Computed values

Task: estimate the rev-vdW-DF2//r2SCAN+rVV10 result for aniline adsorbed on β-Si3N4(0001) with 6.0 Si-H and 6.0 NH per nm² (adsorbed as the whole molecule, 0.67 per square nanometre) (remark: not checked against measurements).
Answer: adsorption energy (negative if bound) -0.60 eV

Q: What does HSE06 hybrid DFT give for the (C_O + Ga_Hf) complex in HfZrO4 in Pc, No. 7 (polar orthorhombic phase, Hf and Zr in alternate (001) planes, charge 0, spin 1/2, on the O site with 2 Hf and 1 Zr at a mean 2.11 Å, about C1 symmetry, nucleus: O with 2 Zr at 2.03 to 2.16 Å and 1 Hf at 2.07 Å, 2.7 Å from the atom with the most spin) (remark: this charge is never the stable one)?
A: The principal ¹⁷O hyperfine value (smallest in size) is -7.36 MHz, the principal ¹⁷O hyperfine value (middle in size) is -7.58 MHz, the principal ¹⁷O hyperfine value (largest in size) is -21.9 MHz and the core-polarization part of the isotropic ¹⁷O hyperfine coupling is 3.75 MHz.

Task: estimate the ωB97M-V/SMD//B3LYP-D4 with no outer waters result for the aqueous conversion of [Ce(H3SiO4)2(H2O)6]⁺ (square antiprismatic, doublet, ligand bound by 2 O, protonated at O ×6) to [Ce(H3SiO4)2(H2O)4]⁺ (octahedral, doublet, ligand bound by 2 O, protonated at O ×6) (balanced by liquid water; ligand, in any protonation state: silicate) (remark: not checked against measurements).
Answer: standard Gibbs energy change at 25 °C 11.4 kJ/mol

Q: What does r2SCAN+rVV10//rev-vdW-DF2 give for the reaction Ni(iPr-dad)2(g) + 10 CH3CH(CH3)OH(g) → Ni(s) + 10 CH3C(CH3)O(g) + 4 HCN(g) + 12 CH4(g) (iPr-dad: 1,4-diisopropyl-1,4-diazabutadiene) (remark: this method missed its lab check, putting depositions too far uphill)?
A: The electronic reaction energy is 5.03 eV, the reaction free energy with each gas at 1 bar (200 °C) is -8.47 eV, the reaction free energy with each gas at 1 bar (300 °C) is -10.90 eV and the reaction free energy with each gas at 1 bar (400 °C) is -13.33 eV.

Task: estimate the r2SCAN meta-GGA result for ZnO (P63mc) with Bi on 2.78% of the Zn sites (1.2×10²¹ cm⁻³) (periodic array of neutral dopants, at the undoped r2SCAN lattice, no spin-orbit coupling) (remark: not checked against measurements).
Answer: shift of the valence band edge on doping (aligned at the host's cores) 0.002 eV, spectral weight kept by the valence band edge 90 %, share of the valence band edge on Bi 0.0 %, shift of the conduction band edge on doping (aligned at the host's cores) 0.362 eV, spectral weight kept by the conduction band edge 73 % and share of the conduction band edge on Bi 6.9 %

Q: What does r2SCAN ΔSCF on r2SCAN+rVV10 geometries give for a surface O atom (bonded to H and Ta, and to Zr of the adsorbate; donating an H bond to O; 1.2 Å below the adsorbate-free surface's top heavy atom) beside the adsorbed product of the step O-H* + Zr(NEtMe)4 → O-Zr(NEtMe)3* + HNEtMe on amorphous Ta2O5 bearing 4.7 OH groups per square nanometer (θ = 0.79 nm⁻²) (remark: its lab check passed, but had no case like this; one small patch, and a learned potential made the glass; the surface is metastable, as it has a lower form; the product may have lower forms)?
A: The core-level O 1s binding energy (from the vacuum level of the adsorbate-free surface, calibrated to one measured line) is 536.25 eV, the core-level O 1s binding-energy shift (relative to the substrate's own line) is 1.02 eV, the initial-state part of the O 1s shift (relative to the substrate's own line) is 0.26 eV and the final-state (screening) part of the O 1s shift (relative to the substrate's own line) is 0.76 eV.

Task: estimate the DD-PBE0 on HSE06 geometries result for Ag on Si's site in zinc-blende SiGe in F-43m (an ordered alloy, charge +1, spin 1, about Cs symmetry, nucleus: Ag with 4 Ge at 2.52 to 2.58 Å, part of the defect, 2.52 Å from the atom with the most spin).
Answer: net spin on the atom (in its Voronoi cell) 0.257 electrons

Task: estimate the r2SCAN meta-GGA result for an In atom (bonded to 6 O; 2.00 Å from the defect) at an O vacancy (charge +2; the missing O was bonded to 3 In and 1 Zn; nearest metals In at 2.0 Å, Zn at 2.2 Å, In at 2.4 Å, In at 2.5 Å and In at 3.5 Å) in amorphous indium-zinc oxide (1:1 In:Zn) (remark: such values missed their lab check, which had only other elements; a learned potential made the glass).
Answer: quadrupole coupling C_Q of ¹¹⁵In 130 MHz and field-gradient asymmetry η 0.56

Task: estimate the DD-PBE0 on HSE06 geometries result for the (Be_Al + Si_Al) complex in AlN (charge +1, spin 1/2, about Cs symmetry, nucleus: Al with 4 N at 1.89 to 1.90 Å, 2.84 Å from the atom with the most spin) (remark: the isotropic part lacks core polarization).
Answer: isotropic ²⁷Al hyperfine coupling a 6.79 MHz and axial ²⁷Al hyperfine coupling b (A∥ = a + 2b) 0.41 MHz

Task: estimate the r2SCAN meta-GGA result for F at the fcc Cu Σ13 (431)[-111] symmetric tilt boundary (substitutional at the most compressed Cu site, one solute per 0.98 nm²) (remark: this method missed its lab check).
Answer: segregation energy from a substitutional site in bulk Cu (negative if bound) -0.22 eV

Q: What does rev-vdW-DF2 give for the band of the bend of GeH bonded to three Ge (8 modes per cell) at the reacting site before the step S-H* + HfCl4 → S-HfCl3* + HCl on Ge(100)-(2×1), with one SH and one H on each dimer, and every SH on the same side of the row (1.3 nm² cell)?
A: The harmonic wavenumber (intensity-weighted mean) is 510 cm-1.

Task: estimate the DFT (PBEsol) result for the band of the O-H stretch of weakly hydrogen-bonded OH bonded to Si (the lower in wavenumber of 2 such; 2 modes per cell) at the reacting site before the step O-H* + SiPh(OMe)3 → O-SiPh(OMe)2* + MeOH on low-cristobalite SiO2(101) (single-silanol coverage: 4.9 nm⁻²) (1.6 nm² per periodic cell).
Answer: mean length of the stretching bonds 0.985 Å